Q: What does r2SCAN+rVV10 give for a neutral Ge atom on In's site in clean InN(0001) surface with indium adatoms in a (2×2) arrangement (1.30 nm² surface cell) (remark: this method missed its lab check; the polar slab has an unscreened field)?
A: The segregation energy from the fifth atomic layer to an adatom's place (negative if favourable) is 0.19 eV, the segregation energy from the fifth atomic layer to the top atomic layer (a site that bears an adatom) (negative if favourable) is -0.15 eV, the segregation energy from the fifth atomic layer to the top atomic layer (a threefold site) (negative if favourable) is 0.45 eV and the segregation energy from the fifth atomic layer to the third atomic layer (negative if favourable) is -0.30 eV.

Q: What does r2SCAN+rVV10 give for a neutral Sn atom on In's site in clean InN(0001) surface with indium adatoms in a (2×2) arrangement (1.30 nm² surface cell) (remark: this method missed its lab check; the polar slab has an unscreened field)?
A: The segregation energy from the fifth atomic layer to an adatom's place (negative if favourable) is -0.43 eV, the segregation energy from the fifth atomic layer to the top atomic layer (a site that bears an adatom) (negative if favourable) is -0.56 eV and the segregation energy from the fifth atomic layer to the third atomic layer (negative if favourable) is -0.27 eV.

Task: estimate the r2SCAN+rVV10 result for a neutral Zn atom on In's site in clean InN(0001)-2×2 with In adatoms (1.30 nm² cell) (remark: this method missed its lab check; the polar slab has an unscreened field; the reference's carrier lies at the surface, so it depends on that one's depth).
Answer: segregation energy from the fifth atomic layer to an adatom's place (negative if favourable) -0.10 eV, segregation energy from the fifth atomic layer to the top atomic layer (a threefold site) (negative if favourable) -0.74 eV and segregation energy from the fifth atomic layer to the third atomic layer (negative if favourable) -0.24 eV